Simulation summary

1. Al6P3As2Sb in P3m1, #156: HLE17 direction-averaged hole mass mh (harmonic mean) 0.332 m_e
2. HgCdC4N4Se2S2 in C2, #5: EV93 (remark: doubtful) direction-averaged hole mass mh (harmonic mean) 2.684 m_e
3. InMgTlCl6 in P312, #149: PBEsol direction-averaged hole mass mh (harmonic mean) 0.779 m_e, shear modulus (VRH average) 8.32 GPa, VRH Young's modulus 22.02 GPa, elastic stiffness coefficient c11 42.32 GPa, elastic stiffness coefficient c12 20.56 GPa
4. Sn2Be2P3Sb in C2, #5: TASK direction-averaged hole mass mh (harmonic mean) 0.192 m_e
5. Mg3BeSeTe3 in Cm, #8: r2SCAN direction-averaged hole mass mh (harmonic mean) 0.585 m_e
6. GaAuSeS in C2, #5: r²SCAN+D3(BJ) (remark: doubtful) direction-averaged hole mass mh (harmonic mean) 0.600 m_e
7. HfCa2OS3 in Immm, #71: AM05 direction-averaged hole mass mh (harmonic mean) 0.508 m_e
8. Sn2AlLiO6 in R3, #146: r2SCAN (remark: doubtful) direction-averaged hole mass mh (harmonic mean) 2.050 m_e
9. MgLiRbS2 in I-4m2, #119: TM direction-averaged hole mass mh (harmonic mean) 1.306 m_e
10. Ge3Si11 in R3m, #160: r2SCAN direction-averaged hole mass mh (harmonic mean) 0.193 m_e
11. ZnSiN2 in I-42d, #122: SCAN direction-averaged hole mass mh (harmonic mean) 1.178 m_e
12. Ca5OSe4 in I-4m2, #119: LDA (remark: doubtful) direction-averaged hole mass mh (harmonic mean) 2.541 m_e
13. Pb3SO4I2 in Amm2: PBEsol direction-averaged hole mass mh (harmonic mean) 1.220 m_e
14. Ba2CaBr6 in R-3m, #166: LDA (remark: doubtful) direction-averaged hole mass mh (harmonic mean) 1.665 m_e
15. PdCa2Se in R-3m, #166: PBEsol (remark: doubtful) direction-averaged hole mass mh (harmonic mean) 0.111 m_e
16. In2SrS2Se2 in Cccm, #66: PBEsol direction-averaged hole mass mh (harmonic mean) 0.779 m_e, shear modulus (VRH average) 19.64 GPa, VRH Young's modulus 49.46 GPa, Poisson's ratio from the Hill-averaged bulk and shear moduli 0.259, longitudinal wave speed cL in a polycrystal 3.559 km s⁻¹
17. Mg2GeSiP4 in I-4, #82: r2SCAN direction-averaged hole mass mh (harmonic mean) 0.359 m_e
18. MgBiS2Br in C2/m: PBEsol (remark: doubtful) direction-averaged hole mass mh (harmonic mean) 1.153 m_e
19. Nb2YLaO8 in I-4, #82: PBEsol (remark: doubtful) direction-averaged hole mass mh (harmonic mean) 1.876 m_e
20. Be2HgZnSe4 in P3m1: PBEsol direction-averaged hole mass mh (harmonic mean) 0.268 m_e, shear modulus (VRH average) 28.15 GPa, VRH Young's modulus 73.73 GPa, elastic stiffness coefficient c11 96.44 GPa, elastic stiffness coefficient c12 41.98 GPa
21. YCN2F in Cmcm: PBEsol direction-averaged hole mass mh (harmonic mean) 0.861 m_e, shear modulus (VRH average) 53.39 GPa, VRH Young's modulus 133.7 GPa, Poisson's ratio from the Hill-averaged bulk and shear moduli 0.252, longitudinal wave speed cL in a polycrystal 6.146 km s⁻¹
22. Au2CaGeS4 in I222, #23: PBEsol+D3(BJ) direction-averaged hole mass mh (harmonic mean) 0.572 m_e
23. HgN2 in C2/m, #12: LDA direction-averaged hole mass mh (harmonic mean) 0.480 m_e
24. MoScN3 in Cmcm, #63: r2SCAN direction-averaged hole mass mh (harmonic mean) 0.598 m_e